## RhAs [#62]
PBEsol results
density: 9.65 g/cm³
energy above competing phases: -8 meV/atom
states at Fermi level: 0.47 per eV per atom
experimental value: density = 9.72 g/cm³ (cherepanovite)

## Ti2AsTe2 [R-3m]
r2SCAN+rVV10 results
density: 6.14 g/cm³
energy above competing phases: -4 meV/atom
cohesive energy: 4.52 eV/atom
states at Fermi level: 0.45 per eV per atom